Calculated properties

Q: What does PBEsol give for W on Ir(111)-supported pseudomorphic bilayer Rh (one adatom) (remark: the added element's arrangement is assumed)?
A: The distance to the nearest Rh atom (at the easiest hop's saddle) is 2.23 Å, the height above the clean surface's outermost atom (at the easiest hop's saddle) is 1.57 Å, the Bader charge (at the easiest hop's saddle) is 0.72 e and the magnitude of its Hirshfeld spin moment (at the easiest hop's saddle) is 0.00 μB.

Task: estimate the PBEsol result for a Zr adatom on Rh(110).
Answer: distance to the nearest Rh atom (at the easiest hop's saddle) 2.37 Å, height above the clean surface's outermost atom (at the easiest hop's saddle) 1.18 Å, Bader charge (at the easiest hop's saddle) 1.32 e and magnitude of its Hirshfeld spin moment (at the easiest hop's saddle) 0.00 μB